Computed values

crystal; space group; system; method; remark; result
MgCrF6; P312; (11-20) surface, 12.0 Å film; r2SCAN meta-GGA; -; surface formation energy 0.98 J/m^2
triclinic Al3GaS2Se4; No. 1; -; r2SCAN meta-GGA; -; bulk modulus B 33 GPa
hexagonal GaHfPd; No. 190; lithium-for-palladium substitution (Li(Pd)) (10-fold site), 1 of 12 replaced; r2SCAN meta-GGA; -; density of states within about 0.4 eV of the Fermi energy 0.380 states/eV per atom
monoclinic Hg7SeTe6; No. 8; neutral mercury antisite on the tellurium site (Hg(Te)) (site 4 of 6), 42-atom cell, μi = μi(pure element); r2SCAN meta-GGA; doubtful; defect formation energy 1.70 eV
trigonal AlAs2Ga; No. 156; tin-for-gallium substitution (Sn(Ga)) (site 1 of 3), 1 of 12 replaced; HSE06 hybrid DFT; -; calculated HOMO-LUMO gap 0.000 eV
tetragonal CoMoNb2(110); No. 123; thickness t = 6.7 Å; r2SCAN meta-GGA; doubtful: it includes the strain energy of another functional's geometry; surface formation energy 2.57 J/m^2
tetragonal CeFS; No. 129; -; r2SCAN meta-GGA; -; "density of states within about 0.2 eV of the Fermi energy 1.677 states/eV per atom; spin polarization near EF 99.78 %; maximum spin magnetic moment on a single atom 0.948 Bohr magnetons"
Au5Sb3; Pmm2; neutral Sb vacancy (site 1 of 3), 32-atom cell; r2SCAN meta-GGA; -; density of states within about 0.4 eV of the Fermi energy 0.377 states/eV per atom
HfCuAl2; P4/mmm; neutral Hf vacancy, 32-atom cell; HSE06 hybrid DFT; -; density of states within about 0.4 eV of the Fermi energy 0.318 states/eV per atom
BaRhIn2; -; (001) film, about 8 Å thick, with Mg for the outermost In; HSE06 hybrid DFT; -; work function φ 3.29 eV
tetragonal Pd2Sc3(100); No. 127; thickness t = 10.9 Å; HSE12; -; calculated band gap 0.00 eV
TiNbCo8Cu2; Cm; Pd substituting for Cu (next to 12 Co, 3 Cu and 1 Nb), 1 in 6; r²SCAN+rVV10; doubtful: it includes the strain energy of another functional's geometry; substitution energy -0.79 eV